Computed values

tetragonal europium chromium arsenide EuCr2As2 in I4/mmm, #139 / DFT (r2SCAN) / mean imaginary dielectric constant ε₂ due to interband transitions at wavelengths of 800 to 2500 nm 20